At the PBE+U level, Na4Ni2O5 [Fddd, no. 70] shows a magnetization M of 0.00 Bohr magnetons per atom.